Computed values

compound	space group	case	functional	cleavage energy [J/m2]
TiPt2S2Se4	Cm, monoclinic	2D form, 1 layer	r²SCAN+D3(BJ)	0.41
Bi2Te3	R-3m	sheet, 1 layer	r²SCAN+D4	0.25
tetragonal stannous oxide	-	2D form, 3 layers	PBE+D3(BJ)	0.58
WMoSe4	C2/m	sheet, 1 layer	LDA	0.30
rhombohedral chromium trichloride	R-3, rhombohedral	2D form, 2 layers	rev-vdW-DF2	0.23
tin copper oxide SnCuO2	P4mm, tetragonal	2D form, 1 layer	PBE+D3(BJ)	0.36
portlandite CaH2O2	-	2D form, 3 layers	MACE-MPA-0+D3(BJ) (machine-learned potential)	0.42
carborundum	P-6m2, hexagonal	2D form, 2 layers	rev-vdW-DF2	0.47
AgP2VSe6	C2, monoclinic	2D form, 2 layers	PBE+D3(BJ)	0.33
graphite (carbon)	P63/mmc, hexagonal	2D form, 2 layers	r²SCAN+rVV10	0.41
1T-hafnium disulphide	P-3m1, trigonal	2D form, 3 layers	PBE+D3(BJ)	0.42
ordered InSe0.5S0.5	P63mc, hexagonal	2D form, 3 layers	MACE-MPA-0+D3(BJ) (machine-learned potential)	0.28